| compound | space group | system | theory | remark | result |
|---|---|---|---|---|---|
| In-Ga-Zn oxide (amorphous, 1:4:1 metal atomic ratio) | - | O atom (bonded to 1 In and 2 Ga; 2.68 Å from the defect) at an O vacancy (charge 0; the missing O was bonded to 1 In and 2 Ga; nearest metals Ga at 1.8 Å, In at 1.8 Å, Ga at 2.6 Å, Ga at 3.3 Å and Ga at 3.3 Å) | LAK on r2SCAN geometries | such values missed their lab check; a learned potential made the glass | C_Q(¹⁷O) -4.26 MHz |
| interstitial H near the interface of pseudomorphic Ge on Si(001) | - | 0.0 Å into the Si from interface 1, bonded to 1 Ge + 1 Si at charge +1, bonded to 1 Si at charge -1 | r²SCAN | one site in one model; shallow levels aren't counted | q for all E_F within the Ge band gap -1 e |
| In-Ga-Zn oxide (amorphous, 1:3:6 metal atomic ratio) | - | H atom (neighbours Zn at 1.62 Å (which has 3 O), Zn at 1.73 Å (3 O); nearest O at 2.59 and 2.76 Å) at an O vacancy holding one H (charge -1; as H on metal; the missing O was bonded to 1 Ga and 3 Zn; nearest metals Zn at 1.9 Å, Zn at 2.0 Å, Ga at 2.1 Å, Zn at 2.7 Å and Ga at 2.8 Å) | LAK on r2SCAN geometries | such values missed their lab check, which had only other elements; a learned potential made the glass; metals trap two of the electrons, and in HSE06 such forms are almost never as stable as charge +1 | nuclear quadrupole coupling constant C_Q of ²H 0.054 MHz; quadrupolar asymmetry parameter η_Q 0.76 |
| amorphous In-Ga-Zn oxide (In:Ga:Zn = 1:3:2) | - | O atom (bonded to 1 In and 2 Ga; 2.53 Å from the defect) at an O vacancy (charge +2; the missing O was bonded to 1 In, 2 Ga and 1 Zn; nearest metals In at 2.0 Å, Ga at 2.3 Å, Zn at 2.4 Å, Ga at 2.4 Å and In at 2.7 Å) | HSE06 on r2SCAN geometries | such values missed their lab check; a learned potential made the glass; includes a lasting rearrangement of the glass | C_Q(¹⁷O) 4.39 MHz |
| SF₆ on the bare In₀.₅Ga₀.₅As(110) surface | - | coverage 0.69 per nm², reacted: split into SF3 (unbound), F (on In), F (on As) and F (on Ga), 3 S-F bonds opened | HSE06-D3//r2SCAN+rVV10 | the same calculation in r2SCAN+rVV10 missed its lab check; the alloy is an ordered stand-in; other products may be lower | E_ads for reactive adsorption from the gas phase (negative if exothermic) -2.26 eV |
| zinc-blende InP | F-43m | In on P's site, charge +2, spin 1, about C3v symmetry, nucleus: P with 4 In at 2.54 to 2.59 Å, 3.99 Å from the atom with the most spin, mean of 3 alike | DD-PBE0 on HSE06 geometries | the ground state is unsure; the isotropic part lacks core polarization | ³¹P Fermi contact hyperfine constant 22.5 MHz; ³¹P anisotropic hyperfine coupling constant b (A∥ = a + 2b) 8.26 MHz |
| H-decorated N vacancy near the interface of Al₀.₂₅Ga₀.₇₅N grown pseudomorphically on GaN(0001) | - | 1.0 Å into the Al0.25Ga0.75N from interface 1, the Ga face, (0001), of GaN against Al0.25Ga0.75N | TASK | one site in one model; a metastable level in HSE06; the passivant doesn't stay bonded at the defect; the same calculation in HSE06 missed its lab check | thermodynamic charge transition level ε(+2/+1) referenced to the GaN valence band maximum 2.19 eV |
| amorphous In-Ga-Zn oxide (In:Ga:Zn = 1:1:4) | - | O atom (bonded to 1 In, 1 Ga and 1 Zn; 3.62 Å from the defect) at an O vacancy holding one H (charge -1; as H on metal; the missing O was bonded to 1 In and 2 Zn; nearest metals Zn at 1.6 Å, Zn at 1.8 Å, In at 1.8 Å, In at 2.8 Å and Zn at 2.8 Å) | r²SCAN | such values missed their lab check; a learned potential made the glass; metals trap two of the electrons, and in HSE06 such forms are almost never as stable as charge +1; the sign means little, as η is near 1 | C_Q(¹⁷O) 4.52 MHz; quadrupolar asymmetry parameter η_Q 0.95 |
| C-type yttrium oxide | - | Al at the Y position (AlY), Y site in a shell of 6 O, mean radius 2.28 Å, charge states 0 and -1 with net moments of 0 μB and 1 μB respectively | DD-r2SCAN | the host also self-traps holes; such values missed their lab check | full width at half maximum of the emission band at 0 K for hole capture at charge -1 0.57 eV |
| a-InZnO (In:Zn = 5:1) | - | O atom (bonded to 4 In; 3.29 Å from the defect) at interstitial H (charge -1; as H on metal; nearest metals In at 1.9 Å, In at 2.0 Å, In at 2.9 Å, Zn at 3.1 Å and Zn at 3.4 Å) | r²SCAN | such values missed their lab check; a learned potential made the glass; usually not the lowest form at this charge | C_Q(¹⁷O) 2.70 MHz; quadrupolar asymmetry parameter η_Q 0.22 |
| Si–Ge bond cleavage in Si(GeH₃)(OH)₂-GeH₃ (a cluster model of SiGe) by OH⁻ in aqueous solution | - | 1 additional explicit water molecule(s), etchant 1 mol/L, associative pathway | LC-ωPBE-D3(BJ)/SMD//B3LYP-D4 | this method missed its lab check; the change with temperature is unreliable; with so few waters the barrier may be far off; ωB97M-V's barriers for Ge and SiGe are far above those from measured etch rates | base-10 logarithm of the per-bond Eyring rate in s⁻¹ at 80 °C and an etchant concentration of 1 mol L⁻¹ 5.0 |
| clean GaSb (110) facet | - | reaction CBr4(g) → CBr3* + Br* (dissociative adsorption; CBr3 goes to the Sb atom and Br to the Ga atom) at two bonded surface atoms (bare Ga and bare Sb), 1.58 nm² simulation cell | r2SCAN+rVV10 | - | length of the newly formed C-Sb bond in the product 2.24 Å; length of the newly formed Br-Ga bond in the product 2.35 Å |
| a-InGaO (In:Ga = 2:1) | - | O atom (bonded to 2 In and 1 Ga at 1.87 to 2.19 Å), defect-free, melt-quenched sample 3 | LAK on r2SCAN geometries | such values missed their lab check; a learned potential made the glass | C_Q(¹⁷O) 3.36 MHz |
| In-Ga-Zn oxide (amorphous, 3:1:2 metal atomic ratio) | - | O atom (bonded to 3 In and 1 Zn; 2.94 Å from the defect) at an O vacancy holding one H (charge -1; as H on metal; the missing O was bonded to 1 In and 3 Zn; nearest metals Zn at 1.7 Å, Zn at 1.9 Å, In at 2.0 Å, Zn at 2.1 Å and Zn at 3.3 Å) | r²SCAN | not checked against measurements; a learned potential made the glass; it may ionize in a larger cell; metals trap two of the electrons, and in HSE06 such forms are almost never as stable as charge +1; without the cell's charged background, about 0.2 eV higher per unit of positive charge; with the core hole its sign may differ | initial-state ΔBE(O 1s) vs. the O mean in the defect-free film 0.10 eV; initial-state ΔBE(O 1s) vs. the same atom without the defect -0.02 eV |
| w-aluminum nitride | - | Ti–Si defect pair (TiAl–SiAl), charge +1, spin 1/2, about C1 symmetry, nucleus: Ti with 4 N at 1.95 to 2.06 Å, part of the defect and with the most spin | r2SCAN on HSE06 geometries | - | local spin population from Voronoi analysis 0.850 electrons |
| extra Cl atom at an interstitial site near the amorphous Al₂O₃/amorphous InGaZnO₄ interface | - | 0.9 Å into the amorphous InGaZnO4 from interface 1, bonded to 1 Ga + 1 Zn at charge +1, bonded to 1 Ga + 1 Zn at charge -1, Fermi level at the VBM of amorphous InGaZnO4, against Cl2 molecules | HSE06 | one site in one model; includes a wider rearrangement of the stack; the defect moves or rebonds away from this site; not converged with the cell's size; not checked against measurements | formation energy, charge state -1 1.56 eV |
| amorphous Ga-Zn oxide (Ga:Zn = 1:2) | - | O atom (bonded to 1 Ga and 3 Zn; 2.84 Å from the defect) at an O vacancy holding one H (charge -1; as H on metal; the missing O was bonded to 1 Ga and 3 Zn; nearest metals Zn at 1.8 Å, Zn at 1.9 Å, Zn at 1.9 Å, Ga at 2.3 Å and Zn at 3.2 Å) | r²SCAN | such values missed their lab check; a learned potential made the glass; metals trap two of the electrons, and in HSE06 such forms are almost never as stable as charge +1 | C_Q(¹⁷O) 3.41 MHz; quadrupolar asymmetry parameter η_Q 0.89 |
| bimolecular gas-phase exchange In(CH₃)₃ + SiCl(CH₃)₃ → In(CH₃)₂Cl + Si(CH₃)₄ | - | - | ωB97X-D3(BJ) | - | change in entropy from reactants to products at 298 K and 1 bar -23.9 J/(mol K); ΔZPE_rxn 4.4 kJ mol⁻¹ |
| monoclinic hafnium oxide | - | Lu–In defect pair (LuHf–InHf), net spin moment: 1 μB for charge -1, 0 μB for charge -2, metastable defect configuration for charge -1 | HSE06 | one charge is never the lowest (negative U); the pair isn't bound at some charges | configuration-coordinate difference ΔQ between the q = -1 and q = -2 equilibrium geometries 3.37 amu^½ Å; largest single-atom relaxation between charge states -1 and -2 0.16 Å |
| wet-etch step in which HCl in water breaks the Ge-O bond of the SiGe cluster model Ge(SiH₃)₃-OH | - | direct reaction with 1 molar preassociated etchant, no adduct formed, 3 added explicit waters, not the lowest path identified | LC-ωPBE-D3(BJ)/SMD//B3LYP-D4 | this method missed its lab check | Gibbs free energy of activation ΔG‡ at 25 °C for the greatest climb from the reactants or any previously reached minimum 22.4 kJ mol⁻¹ |
| bimolecular gas-phase exchange SiHCl₃ + Ga(CH₃)₃ → SiCl₃CH₃ + GaH(CH₃)₂ | - | - | ωB97M-V//ωB97X-D3(BJ) | - | Eckart tunnelling correction κ for the highest-energy TS at 100 °C 1; Eckart tunnelling correction κ for the highest-energy TS at 200 °C 1; Eckart tunnelling correction κ for the highest-energy TS at 300 °C 1; Eckart tunnelling correction κ for the highest-energy TS at 400 °C 1 |
| a-LaAlO₃ | - | reaction Al-O + HCl → Al-Cl + H-O of one molecule with one Al-O bond, in the product, for one typical 1.76 Å Al–O bond, with the attacked Al bonded to 4 O and the leaving O to 2 Al and 1 La at 120° and 134° to the bond | r2SCAN+rVV10 | a learned potential made the glass; other bonds change too; the molecule falls apart with no barrier; the attacked bond doesn't fully break | net charge on the attacked Al by Bader partitioning 2.47 e; AIM charge on the departing oxygen atom -1.51 e; Bader charge of the molecule-derived Cl -0.82 e; atoms-in-molecules (AIM) net charge of the transferred hydrogen 0.64 e |
| bare α-Al2O3(0001) | - | C atom (bonded to 2 H, N and C; 2.9 Å above the adsorbate-free surface's top heavy atom; one of 4 alike) of intact adsorbed Ta(NtBu)(NEt2)3, coverage 0.73 per nm² | PBEsol ΔSCF on r2SCAN+rVV10 geometries | its lab check passed, but had no case like this; partly dissociated, with a bond stretched by over 18% | binding energy E_b of the carbon 1s level with respect to the vacuum level of the surface without adsorbates (calibrated to one measured line) 290.34 eV |
| aqueous cleavage of the In-O bond of In(OH)2(H2O)-OGa(OH)2(H2O) (a cluster model of an oxide of In, Ga, Zn or Sn, such as IGZO or ITO) by H2O2 (keeping its O-O bond) | - | with 3 extra explicit water molecules and 1 M etchant, route where the new group first attaches to the metal | ωB97M-V/SMD//B3LYP-D4 | this method missed its lab check; includes the metal's uptake of water; the metal may hold too few waters; forms with a further bridge, which can be much lower, were left out | electronic energy of the product complex relative to the isolated reactants -94.3 kJ mol⁻¹ |